First-principles data

[PBEsol] tetragonal SrLuSb [#139]: lowest optical phonon frequency at Γ (imaginary shown as negative) = 71.03 cm⁻¹
[PBEsol] tetragonal Hf2Ge [#140], under uniaxial strain of -1% in the [110] direction: average DOS within approximately ±0.2 eV of the Fermi level = 0.399 states/eV per atom, ΔE vs. the undeformed cell = 1.306 meV/atom, uniaxial stress (tension positive) = -2.237 GPa
[HSE06] orthorhombic YSeF [#62]: theoretical band-gap energy = 3.36 eV
[SG4] monoclinic NaAgLi2ZrO4 [#8] (remark: doubtful): directionally averaged hole effective mass (harmonic mean) = 2.743 m_e
[HSE06] orthorhombic Ti3N [#65]: lowest optical phonon frequency at Γ (imaginary shown as negative) = 163.8 cm⁻¹
[r2SCAN] B2 CoGa [Pm-3m], at 6 GPa (remark: without LO-TO splitting): highest phonon wavenumber at q = 0 (without LO–TO splitting) = 260 cm⁻¹
[PET-MAD-S 1.6 (machine-learned potential)] cubic TaV3C4 [#221]: V/N = 9.6 Å^3/atom
[PBEsol] tetragonal BaIrZn3 [#107]: lowest optical phonon frequency at Γ (imaginary shown as negative) = 35.61 cm⁻¹